Simulation summary

crystal & space group & case & theory & volume [Å3/atom] \\
\hline
AgCu5Al6 & Pmmm & - & MACE-MPA-0 (machine-learned potential) & 14 \\
Nb4TiCN4 & R3m & under 5 GPa & r2SCAN+D3(BJ)-ATM & 10 \\
FeCoPdNi & Pmmm & -3% axial strain in the [010] direction & SevenNet-l3i5 (machine-learned potential) & 12 \\
Ba2ZrMnO6 & P4/mmm & - & DFT-PBE & 14 \\
Zn2STe & P3m1 & 12% unlike-species pairs, P3m1 ordering & DFT-PBE & 25 \\
Zn3Sb2 & Pn-3m & under 1.5 GPa & WC & 24 \\
WCu5 & P6322 & under 9 GPa & EAM (force field) & 12 \\
AuAg3In3Ga & Amm2 & -3% (010) biaxial strain & AM05 & 19 \\